formula  space group  system  method  formation energy E_f [eV]
Pd₂YSi₂  I4/mmm, No. 139  neutral vacancy on the Y sublattice, Y-rich chemical potentials  DFT (r2SCAN)  4.65
disilicon dinitride oxide (Si₂ON₂)  Cmc2₁, No. 36  neutral vacancy on the O sublattice, O-rich chemical potentials  DFT (r2SCAN)  5.94
Ca₄AsNTe  Cmcm, No. 63  neutral vacancy on the N sublattice, N-rich chemical potentials  r²SCAN+rVV10  3.42
SnPdY  Pnma, No. 62  neutral vacancy on the Y sublattice, Y-rich chemical potentials  DFT (r2SCAN)  3.39
ZnSr₂O₃  Pnma, No. 62  neutral vacancy on the O sublattice, Wyckoff position 4c at (0.02, 0.25, 0.4), O-rich limit  DFT (r2SCAN)  4.95
pyrochlore scandium pyrosilicate  -  neutral vacancy on the Sc sublattice, Sc-rich chemical potentials  DFT (r2SCAN)  13.18
Re₃Cs₃S₄I₄  Fm3̄m, No. 225  neutral vacancy on the Cs sublattice, Cs-rich chemical potentials  r²SCAN+rVV10  4.78
BeCu₂SiS₄  I4̄2m, No. 121  neutral vacancy on the Cu sublattice, Cu-rich chemical potentials  DFT (r2SCAN)  0.40
CaBa₂B₆O₁₂  R3̄, No. 148  neutral vacancy on the O sublattice, at (0.04, 0.21, 0.41), Wyckoff 18f, μ_O at the O-rich limit  DFT (r2SCAN)  5.82
PtBiSe  P2₁3, No. 198  neutral vacancy on the Pt sublattice, Pt-rich chemical potentials  DFT (r2SCAN)  0.49
Sn₂CsCl₅  I4/mcm, No. 140  neutral vacancy on the Cl sublattice, Wyck. 16l, x/a = 0.16, y/b = 0.66, z/c = 0.37, Cl-rich chemical potential limit  r²SCAN+rVV10  3.33
SnCsS₃  P1̄, No. 2  neutral vacancy on the S sublattice, Wyckoff 2i, x = 0.17, y = 0.61, z = 0.61, sulfur-rich growth  r²SCAN+rVV10  1.06
Fe4CoAl2  R-3m  neutral Fe vacancy, site 6c at 0 0 0.43, Fe-rich  DFT (r2SCAN)  1.20
Co2TaAl  Fm-3m  neutral Co vacancy, Co-rich  DFT (r2SCAN)  1.83
Mg₅Se₄S  Immm, No. 71  neutral vacancy on the Mg sublattice, Wyckoff position 2a at (0, 0, 0), Mg-rich limit  DFT (r2SCAN)  4.73
Ti2(SO4)3  P-1  neutral O vacancy, site 2i at 0.12 0.89 0.76, O-rich  r²SCAN+U  3.10